crystal, symmetry, case, theory, remark, result
otherwise H-passivated (110) surface of Si, -, "gain peak (mostly the Ge-H stretch of GeH bonded to Ge and two Si) in the infrared difference spectrum (after less before, reacting groups only, field normal to the surface, 20 cm-1 line width) of the step SiH3CH3(g) → SiH2CH3* + H* (at two bonded surface atoms (bare Ge and bare Ge)), in-plane cell area of 1.3 nm²", r²SCAN+rVV10, the product may have lower forms, band position (harmonic approximation) 2048 cm-1
4H-silicon carbide, -, "P–Mg complex (PSi–MgSi), 4H polytype, charge -1, C1 symmetry, local vibrational mode: the 2nd highest of 2, mostly of atoms other than the defect's P, in a phonon gap", HSE06 at r²SCAN's lattice, "its lab check passed, but had no case like this", harmonic wavenumber ν̃ 677 cm-1
α-cristobalite SiO2(101) with 4.9 single silanols per nm², -, "band of the symmetric C-H stretch of CH3 bonded to C (one mode per cell) at the reacting site after the step O-MoCl4* + AlEt3 → O-MoEtCl3* + AlEt2Cl (earlier: MoCl5 binds at O-H and loses Cl as HCl), 1.6 nm² cell", r²SCAN+rVV10, such values missed their lab check in r2SCAN+rVV10; the product may have lower forms, band position (harmonic approximation) 3014 cm-1; Morse-estimated fundamental ν01 2884 cm-1; ω_harm (D in place of H) 2165 cm-1
(-111) facet of monoclinic HfO2 hydroxylated to 2.3 terminal and 2.3 bridging OH sites per nm², -, "band of the twist of CH2 bonded to C and Si (mixed with the rock of CH3 bonded to C; the lower in wavenumber of 2 such; one mode per cell) at the reacting site after the step O-H* + Si(nPr)Cl3 → O-Si(nPr)Cl2* + HCl, in-plane cell area of 1.3 nm²", r²SCAN+rVV10, such values missed their lab check in r2SCAN+rVV10; the product may have lower forms, band position (harmonic approximation) 1023 cm-1; ω_harm (D in place of H) 753 cm-1
β-Si3N4(0001) with 6.0 NH2/nm² and 6.0 NH/nm², -, "band of the scissor of CH2 bonded to C and N (mixed with the antisymmetric deformation of CH3 bonded to N; antisymmetric deformation of CH3 bonded to C; one mode per cell) at the reacting site after the step N-Hf(NH2)(NEtMe)2* + NH3 → N-Hf(NH2)2(NEtMe)* + HNEtMe (earlier: Hf(NEtMe)4 binds at N-H and loses NEtMe as HNEtMe, then NH3 replaces the grafted group's NEtMe with NH2, releasing HNEtMe), in-plane cell area of 1.5 nm²", DFT (PBEsol), such values missed their lab check in r2SCAN+rVV10; the product may have lower forms, band position (harmonic approximation) 1416 cm-1
bare Ru(0001), -, "band of the C-C stretch of CH bonded to two C and Ru (mixed with the bend of CH bonded to two C and Ru; the 2nd highest in wavenumber of 4 such; one mode per cell) at the reacting site after the step C5H5* → C5H4* + H* (earlier: Cp is adsorbed alone), 1.0 nm² cell", DFT (PBEsol), such values missed their lab check in r2SCAN+rVV10; the product may have lower forms, band position (harmonic approximation) 1061 cm-1
indium phosphide (InP), -, "H–O complex (H(i)–O(P)), charge +2, Cs symmetry, local vibrational mode: the highest of 5, mainly a stretch of O-H", HSE06 at r²SCAN's lattice, the structure may be metastable in r2SCAN, harmonic wavenumber for a supercell of 64 lattice sites with single-k-point sampling 3705 cm-1
hydroxylated α-Al2O3(0001) surface with 15.3 bridging OH groups per nm², -, "band of the C-C stretch of CH bonded to two C (mixed with the bend of CH bonded to two C; the 2nd highest in wavenumber of 3 such; one mode per cell) at the reacting site after the step O-H* + SiPh(OMe)3 → O-SiPh(OMe)2* + MeOH, in-plane cell area of 1.4 nm²", rev-vdW-DF2, such values missed their lab check in r2SCAN+rVV10; the product may have lower forms, band position (harmonic approximation) 1295 cm-1
amorphous InGaZnO4 with 6.9 OH/nm², -, "band of the bend of OH bonded to Ga and In (mixed with the bend of OH bonded to two Zn; the 3rd highest in wavenumber of 4 such; one mode per cell) at the reacting site before the step O-H* + MoO2Cl2 → O-MoO2Cl* + HCl, in-plane cell area of 1.2 nm²", rev-vdW-DF2, "such values missed their lab check in r2SCAN+rVV10; one small patch, and a learned potential made the glass", band position (harmonic approximation) 797 cm-1
2H-tungsten disulfide, P6_3/mmc, "C–C complex (CS–CS), 2H polytype, at the measured lattice, charge 0, D3h symmetry, local vibrational mode: the 3rd highest of 5, shared by the defect's C and C, 2-fold degenerate", r2SCAN meta-GGA, -, harmonic wavenumber ν̃ 677 cm-1; harmonic vibrational frequency ω calculated with the smaller number of displacements used for comparing DFT functionals 679 cm-1; ω_harm (both defect ¹²C → ¹³C) 651 cm-1
wurtzite GaN, P63mc, "Fe on Ga's site next to interstitial Be, charge +2, Cs symmetry, local vibrational mode: the highest of 5", RPBE at r²SCAN's lattice, -, harmonic wavenumber ν̃ 841 cm-1
magnesium oxide (MgO), -, "H–Ti complex (H(i)–Ti(Mg)), charge +1, C3v symmetry, local vibrational mode: the highest of 2, mainly a stretch of Ti-H", r2SCAN meta-GGA, -, harmonic wavenumber ν̃ 2128 cm-1; wavenumber ν̃ in the harmonic approximation for ²H on the defect's H site 1524 cm-1
bare molybdenum (110) substrate, -, "band of the in-plane vibration of H bonded to three Mo (mixed with the up-and-down vibration of H bonded to three Mo; the 2nd highest in wavenumber of 3 such; one mode per cell) at the reacting site after the step SiH3* → SiH2* + H* (earlier: SiH4 dissociates at its bond to H), in-plane cell area of 1.1 nm²", r²SCAN+rVV10, such values missed their lab check in r2SCAN+rVV10; the product may have lower forms, band position (harmonic approximation) 852 cm-1; ω_harm (D in place of H) 603 cm-1
bare iridium (111) substrate, -, "band of the antisymmetric Si-C stretch of CH3 bonded to Si (mixed with the rock of CH3 bonded to Si; 2 modes per cell) at the reacting site before the step Cl* + SiMe3* → SiMe3Cl (earlier: SiMe3Cl dissociates at its bond to Cl), in-plane cell area of 1.0 nm²", r²SCAN+rVV10, such values missed their lab check in r2SCAN+rVV10, intensity-weighted centroid of the harmonic frequencies 670 cm-1; ω_harm (D in place of H) 529 cm-1
A-lanthanum oxide, -, "N–Al complex (NO–AlLa), charge -1, at a 4-fold site of O, C1 but nearly Cs symmetry, local vibrational mode: the 4th highest of 4, mainly a stretch of O-Al", r2SCAN meta-GGA, "its lab check passed, but had no case like this; may lie within the host's longitudinal optical band", harmonic wavenumber ν̃ 580 cm-1; harmonic frequency ω with nitrogen-15 substituted for the defect's nitrogen-14 atom 579 cm-1; ¹⁸O-labelled mode wavenumber in the harmonic approximation (label replacing one ¹⁶O at 1.84 Å from the Al of the defect) 570 cm-1
cubic yttrium oxide, -, "O–O complex (O(i)–O(i)), charge -2, C1 symmetry, local vibrational mode: the 2nd highest of 4", RPBE at r²SCAN's lattice, "its lab check passed, but had no case like this; may lie within the host's longitudinal optical band", harmonic wavenumber ν̃ 635 cm-1
2H-molybdenum disulfide, P6_3/mmc, "O–F complex (OS–FS), 2H polytype, at the measured lattice, charge -1, Cs symmetry, local vibrational mode: the highest of 4", HSE06 hybrid DFT, -, harmonic wavenumber ν̃ 535 cm-1
gallium phosphide (GaP), -, "H–H complex (H(i)–H(i)), charge 0, D2d symmetry, local vibrational mode: the 2nd highest of 3, mainly a rattling of the whole H2 molecule, 2-fold degenerate", r2SCAN meta-GGA, -, harmonic wavenumber ν̃ 805 cm-1; harmonic wavenumber for a supercell of 64 lattice sites with single-k-point sampling 804 cm-1; harmonic frequency with both H atoms of the defect replaced by D 575 cm-1
"Si0.5Ge0.5(100) with OH bonded to each dimer's Si and H bonded to its Ge, alternating from side to side along the dimer row", -, "band of the O-H stretch of weakly hydrogen-bonded OH bonded to Si (2 modes per cell) at the reacting site after the step O-H* + SiMe3(NMe2) → O-SiMe3* + HNMe2, in-plane cell area of 1.2 nm²", rev-vdW-DF2, one random arrangement of the alloy; the product may have lower forms, intensity-weighted centroid of the harmonic frequencies 3644 cm-1